First-principles data

- Ir(111), with a quarter layer of O in fcc hollows (2×2), Cl atom (bonded to Zr, and to Ir of the surface; one of 2 alike) of intact adsorbed ZrCl4, coverage 0.98 per nm²: RPBE ΔSCF on r2SCAN+rVV10 geometries (remark: not checked against measurements) Cl 2p3/2 core-electron binding energy shift (ΔCEBE) relative to Cl bound to Zr in an isolated ZrCl$_{4}$ molecule once the adsorbate-free substrate's work function is added -2.13 eV
- bare Ru(0001) slab, Cl atom (bonded to 3 Ru of the surface) of the adsorbed product of the step HfCl4 → HfCl3* + Cl*, coverage 0.99 × 10¹⁴ cm⁻²: RPBE ΔSCF on r2SCAN+rVV10 geometries (remark: not checked against measurements; the product may have lower forms) Cl 2p3/2 core-electron binding energy shift (ΔCEBE) relative to Cl bound to Hf in an isolated HfCl$_{4}$ molecule once the adsorbate-free substrate's work function is added -2.24 eV
- amorphous Al$_{2}$O$_{3}$ surface with OH at an areal density of 7.2 nm⁻², Cl atom (bonded to Al; accepting an H bond from O; one of 2 alike) of intact adsorbed AlMeCl2, coverage 0.90 × 10¹⁴ cm⁻²: HSE06 ΔSCF on r2SCAN+rVV10 geometries (remark: not checked against measurements; one small patch, and a learned potential made the glass; the surface is metastable, as it has a lower form) core-level Cl 2p3/2 binding-energy shift (relative to Cl bonded to Al in gaseous AlMeCl2) -1.54 eV
- (0001) face of wurtzite-structure ZnO after hydroxylation, carrying 5.6 OH bridges per nm², Cl atom (in AlCl2; bonded to Al, and to Zn of the surface) of the adsorbed product of the step O-H* + AlCl3 → O-AlCl2* + HCl, coverage 0.92 × 10¹⁴ cm⁻²: r2SCAN ΔSCF on r2SCAN+rVV10 geometries (remark: not checked against measurements; the slab has an unscreened polarization field; the product may have lower forms) Cl 2p3/2 binding energy shift relative to Cl bonded to Al in gas-phase AlCl$_{3}$ -3.74 eV, initial-state Cl 2p3/2 chemical shift referenced to Al-bonded Cl in the free AlCl$_{3}$ molecule -2.05 eV, Cl 2p3/2 final-state shift (screening part only) vs. Al-bonded Cl in AlCl$_{3}$(g) -1.69 eV
- bare Cu(111) slab, Cl atom (bonded to 3 Cu of the surface) of reacted ClF (split into F (on Cu) and Cl (on Cu)), coverage 1.14 × 10¹⁴ cm⁻²: RPBE ΔSCF on r2SCAN+rVV10 geometries (remark: not checked against measurements; other products may be lower) Cl 2p3/2 core-electron binding energy shift (ΔCEBE) relative to Cl bound to F in an isolated ClF molecule once the adsorbate-free substrate's work function is added -6.29 eV
- NH$_{2}$/NH-terminated β-Si$_{3}$N$_{4}$(0001) with 6.0 NH$_{2}$ nm⁻² and 6.0 NH nm⁻², Cl atom (in Cl4W; bonded to W; one of 4 alike) of the adsorbed product of the step N-H* + WCl5 → N-WCl4* + HCl, coverage 0.67 × 10¹⁴ cm⁻²: PBEsol ΔSCF on r2SCAN+rVV10 geometries (remark: not checked against measurements; the product may have lower forms) Cl 2p3/2 binding energy shift relative to Cl bonded to H in gas-phase HCl -5.32 eV
- pristine NiAl (110) facet, Cl atom (bonded to Al and 2 Ni of the surface) of reacted MoOCl4 (split into Cl3MoO (on Al and Ni) and Cl (on Al and Ni)), coverage 1.08 × 10¹⁴ cm⁻²: PBEsol ΔSCF on r2SCAN+rVV10 geometries (remark: not checked against measurements; other products may be lower) Cl 2p3/2 core-electron binding energy shift (ΔCEBE) relative to Cl bound to Mo in an isolated MoOCl$_{4}$ molecule once the adsorbate-free substrate's work function is added -2.00 eV
- bare Rh(111) slab, Cl atom (in CH3Cl2Si; bonded to Si, and to Rh of the surface; one of 2 alike) of reacted SiMeCl3 (split into CH3Cl2Si (on Rh) and Cl (on Rh)), coverage 1.01 × 10¹⁴ cm⁻²: RPBE ΔSCF on r2SCAN+rVV10 geometries (remark: not checked against measurements; other products may be lower) core-level Cl 2p3/2 binding-energy shift (relative to Cl bonded to Si in gaseous SiMeCl3, after adding the adsorbate-free surface's work function) -2.15 eV
- low-cristobalite SiO$_{2}$ (101) facet terminated by single silanols at 4.9/nm², Cl atom (in Cl2HfO; bonded to Hf; accepting an H bond from O; one of 2 alike) of the adsorbed product of the step O-HfCl3* + O → O-HfOCl2* + Cl (earlier: HfCl4 binds at O-H and loses Cl as HCl), coverage 0.61 × 10¹⁴ cm⁻²: HSE06 ΔSCF on r2SCAN+rVV10 geometries (remark: not checked against measurements; the product may have lower forms) Cl 2p3/2 binding energy shift relative to Cl bonded to Hf in gas-phase HfCl$_{4}$ -1.06 eV
- bare Mo(110) slab, Cl atom (in BCl2; bonded to B, and to Mo of the surface) of the adsorbed product of the step BCl3 → BCl2* + Cl*, coverage 0.89 × 10¹⁴ cm⁻²: r2SCAN ΔSCF on r2SCAN+rVV10 geometries (remark: not checked against measurements; the product may have lower forms) Cl 2p3/2 core-electron binding energy shift (ΔCEBE) relative to Cl bound to B in an isolated BCl$_{3}$ molecule once the adsorbate-free substrate's work function is added -2.99 eV, ΔBE_initial(Cl 2p3/2) vs. Cl bonded to B in BCl$_{3}$(g), with Φ of the adsorbate-free surface added 0.12 eV, final-state relaxation contribution to the Cl 2p3/2 chemical shift from chlorine bonded to boron in the free BCl$_{3}$ molecule, vacuum-referenced by adding the adsorbate-free surface's work function -3.11 eV
- bare Ge(100), with buckled dimers (p(2×2)), Cl atom (in Cl2HSi; bonded to Si; one of 2 alike) of reacted SiHCl3 (split into Cl2HSi (on Ge) and Cl (on Ge)), coverage 0.78 per nm²: PBEsol ΔSCF on r2SCAN+rVV10 geometries (remark: not checked against measurements; other products may be lower) Cl 2p3/2 binding energy shift relative to Cl bonded to Si in gas-phase SiHCl$_{3}$ -2.18 eV
- hydroxylated monoclinic HfO$_{2}$(-111) surface (2.3 terminal OH/nm², 2.3 bridging OH/nm²), Cl atom (in Cl5Si2; bonded to Si; one of 3 alike) of the adsorbed product of the step O-H* + Si2Cl6 → O-Si(SiCl3)Cl2* + HCl (SiCl3 = trichlorosilyl), coverage 0.76 × 10¹⁴ cm⁻²: HSE06 ΔSCF on r2SCAN+rVV10 geometries (remark: not checked against measurements; the product may have lower forms) Cl 2p3/2 binding energy shift relative to Cl bonded to Si in gas-phase Si$_{2}$Cl$_{6}$ -2.13 eV
- (2×1)-reconstructed Si(100) surface with one Si–NH$_{2}$ and one Si–H per dimer, all Si–NH$_{2}$ on the same side of the row, Cl atom (bonded to Si of the surface) of reacted Cl2 (split into Cl (on Si) and Cl (with no bond to the surface)), coverage 0.85 × 10¹⁴ cm⁻²: PBEsol ΔSCF on r2SCAN+rVV10 geometries (remark: not checked against measurements; other products may be lower) ΔBE(Cl 2p3/2) vs. Cl bonded to Cl in Cl$_{2}$(g) -4.57 eV
- bare Co(0001) slab, Cl atom (bonded to 3 Co of the surface) of reacted SiMe3Cl (split into C2H6Si (on Co), CH3 (on Co) and Cl (on Co)), coverage 1.19 × 10¹⁴ cm⁻²: PBEsol ΔSCF on r2SCAN+rVV10 geometries (remark: not checked against measurements; other products may be lower) core-level Cl 2p3/2 binding-energy shift (relative to Cl bonded to Si in gaseous SiMe3Cl, after adding the adsorbate-free surface's work function) -1.43 eV
- bare amorphous InGaZnO$_{4}$ substrate, Cl atom (in ClH2Si; bonded to Si, and to Zn of the surface) of reacted SiH2Cl2 (split into ClH2Si (on O and Zn) and Cl (on Ga)), coverage 0.86 × 10¹⁴ cm⁻²: HSE06 ΔSCF on r2SCAN+rVV10 geometries (remark: not checked against measurements; one small patch, and a learned potential made the glass; other products may be lower) Cl 2p3/2 binding energy shift relative to Cl bonded to Si in gas-phase SiH$_{2}$Cl$_{2}$ -0.24 eV
- 4H-SiC(0001) with each outermost Si capped by one OH, Cl atom (bonded to Al; accepting an H bond from O) of intact adsorbed AlMe2Cl, coverage 1.02 × 10¹⁴ cm⁻²: HSE06 ΔSCF on r2SCAN+rVV10 geometries (remark: not checked against measurements; an idealized termination) core-level Cl 2p3/2 binding-energy shift (relative to Cl bonded to Al in gaseous AlMe2Cl) -2.13 eV
- clean NiSi(010) (Pnma setting, b the shortest axis), Cl atom (bonded to Si of the surface; one of 2 alike) of reacted WCl6 (split into Cl4W (on Ni and Si) and 2 × Cl (on Si)), coverage 0.89 × 10¹⁴ cm⁻²: r2SCAN ΔSCF on r2SCAN+rVV10 geometries (remark: not checked against measurements; the thin slab distorts; the surface is metastable, as it has a lower form; other products may be lower) Cl 2p3/2 core-electron binding energy shift (ΔCEBE) relative to Cl bound to W in an isolated WCl$_{6}$ molecule once the adsorbate-free substrate's work function is added -2.46 eV, ΔBE_initial(Cl 2p3/2) vs. Cl bonded to W in WCl$_{6}$(g), with Φ of the adsorbate-free surface added -0.82 eV, final-state relaxation contribution to the Cl 2p3/2 chemical shift from chlorine bonded to tungsten in the free WCl$_{6}$ molecule, vacuum-referenced by adding the adsorbate-free surface's work function -1.64 eV
- bare W(110) slab, Cl atom (bonded to 3 W of the surface) of the adsorbed product of the step HfCl4 → HfCl3* + Cl*, coverage 0.88 × 10¹⁴ cm⁻²: PBEsol ΔSCF on r2SCAN+rVV10 geometries (remark: not checked against measurements; the product may have lower forms) Cl 2p3/2 core-electron binding energy shift (ΔCEBE) relative to Cl bound to Hf in an isolated HfCl$_{4}$ molecule once the adsorbate-free substrate's work function is added -1.54 eV
- pristine TiN (100) facet, Cl atom (bonded to B, and to Ti of the surface; one of 3 alike) of intact adsorbed BCl3, coverage 0.86 × 10¹⁴ cm⁻²: r2SCAN ΔSCF on r2SCAN+rVV10 geometries (remark: not checked against measurements) Cl 2p3/2 core-electron binding energy shift (ΔCEBE) relative to Cl bound to B in an isolated BCl$_{3}$ molecule once the adsorbate-free substrate's work function is added -4.00 eV, ΔBE_initial(Cl 2p3/2) vs. Cl bonded to B in BCl$_{3}$(g), with Φ of the adsorbate-free surface added -1.53 eV, final-state relaxation contribution to the Cl 2p3/2 chemical shift from chlorine bonded to boron in the free BCl$_{3}$ molecule, vacuum-referenced by adding the adsorbate-free surface's work function -2.47 eV
- pristine RuAl (110) facet, Cl atom (bonded to H, and to Ru of the surface) of intact adsorbed HCl, coverage 1.00 × 10¹⁴ cm⁻²: PBEsol ΔSCF on r2SCAN+rVV10 geometries (remark: not checked against measurements; at best metastable, as a reacted form is lower) Cl 2p3/2 core-electron binding energy shift (ΔCEBE) relative to Cl bound to H in an isolated HCl molecule once the adsorbate-free substrate's work function is added -1.97 eV
- AlN(0001) with 3/4 ML of F (1 ML = one per top-layer Al atom), Cl atom (bonded to Al of the surface) of reacted SiCl4 (split into Cl3Si (on F) and Cl (on Al)), coverage 1.00 × 10¹⁴ cm⁻²: HSE06 ΔSCF on r2SCAN+rVV10 geometries (remark: not checked against measurements; the slab has an unscreened polarization field; other products may be lower) Cl 2p3/2 binding energy shift relative to Cl bonded to Si in gas-phase SiCl$_{4}$ -1.07 eV
- pristine GaAs (110) facet, Cl atom (bonded to Hf; one of 2 alike) of intact adsorbed HfCl4, coverage 0.74 × 10¹⁴ cm⁻²: r2SCAN ΔSCF on r2SCAN+rVV10 geometries (remark: not checked against measurements) Cl 2p3/2 binding energy shift relative to Cl bonded to Hf in gas-phase HfCl$_{4}$ -2.34 eV, initial-state Cl 2p3/2 chemical shift referenced to Hf-bonded Cl in the free HfCl$_{4}$ molecule -0.70 eV, Cl 2p3/2 final-state shift (screening part only) vs. Hf-bonded Cl in HfCl$_{4}$(g) -1.64 eV
- monoclinic ZrO$_{2}$(-111) hydroxylated to 4.5 bridged OH groups/nm², Cl atom (bonded to Zr of the surface; accepting 2 H bonds from O) of reacted HCl (split into Cl (on Zr) and H (on O)), coverage 0.75 × 10¹⁴ cm⁻²: PBEsol ΔSCF on r2SCAN+rVV10 geometries (remark: not checked against measurements; other products may be lower) Cl 2p3/2 binding energy shift relative to Cl bonded to H in gas-phase HCl -4.43 eV
- bare C54-TiSi2(001), Cl atom (bonded to Hf, and to Ti of the surface; one of 3 alike) of intact adsorbed HfCl4, coverage 0.64 per nm²: PBEsol ΔSCF on r2SCAN+rVV10 geometries (remark: not checked against measurements; the thin slab distorts; the surface is metastable, as it has a lower form; partly dissociated, with a bond stretched by over 18%) Cl 2p3/2 core-electron binding energy shift (ΔCEBE) relative to Cl bound to Hf in an isolated HfCl$_{4}$ molecule once the adsorbate-free substrate's work function is added -3.17 eV
- hydroxylated β-Ga$_{2}$O$_{3}$(010) (5.8 terminal OH/nm², 5.8 bridging OH/nm²), Cl atom (in Cl3Hf; bonded to Hf; one of 2 alike) of the adsorbed product of the step O-H* + HfCl4 → O-HfCl3* + HCl, coverage 0.73 × 10¹⁴ cm⁻²: PBEsol ΔSCF on r2SCAN+rVV10 geometries (remark: not checked against measurements; the product may have lower forms) Cl 2p3/2 binding energy shift relative to Cl bonded to Hf in gas-phase HfCl$_{4}$ -2.39 eV